formula & system & method & E_strain [meV per atom] & σ (uniaxial, tension positive) [GPa] \\
\hline
beta-TeO3 & -1.5% [0001] uniaxial strain & GGA-PBEsol & 1.524 & -2.719 \\